Calculated properties

compound & system & functional & remark & result \\
\hline
amorphous-phase InGaZnO$_{4}$ & O atom (bonded to 2 In and 1 Ga; 2.86 Å from the defect) at an O vacancy (charge +2; the missing O was bonded to 2 In and 1 Ga; nearest metals Ga at 2.1 Å, In at 2.5 Å, In at 2.5 Å, Ga at 2.6 Å and Ga at 3.3 Å) & LAK on r2SCAN geometries & such values missed their lab check; a learned potential made the glass & ¹⁷O quadrupole coupling C_Q (eQV_zz/h) 4.68 MHz \\
amorphous-phase Ga$_{2}$O$_{3}$ & O atom (bonded to 3 Ga; 3.65 Å from the defect) at an O vacancy (charge +2; the missing O was bonded to 3 Ga; nearest metals Ga at 1.9 Å, Ga at 2.1 Å, Ga at 2.3 Å, Ga at 3.0 Å and Ga at 3.1 Å) & r2SCAN & such values missed their lab check; a learned potential made the glass; includes a lasting rearrangement of the glass & ¹⁷O quadrupole coupling C_Q (eQV_zz/h) 5.22 MHz; electric field gradient asymmetry parameter 0.22 \\
a-InGaZnO (In:Ga:Zn = 1:1:2) & O atom (bonded to 2 In and 2 Zn; 3.69 Å from the defect) at interstitial H (charge +1; as a hydroxyl; nearest metals Zn at 2.3 Å, In at 2.6 Å, In at 2.8 Å, Ga at 2.8 Å and Zn at 3.3 Å) & r2SCAN & such values missed their lab check; a learned potential made the glass; the sign means little, as η is near 1 & ¹⁷O quadrupole coupling C_Q (eQV_zz/h) -1.87 MHz; electric field gradient asymmetry parameter 0.98 \\
a-InGaZnO (In:Ga:Zn = 4:2:3) & O atom (bonded to 1 In, 1 Ga and 1 Zn at 1.80 to 2.14 Å), quenched structure 6, no defects & r2SCAN with semicore states & such values missed their lab check; a learned potential made the glass & ¹⁷O quadrupole coupling C_Q (eQV_zz/h) 4.01 MHz \\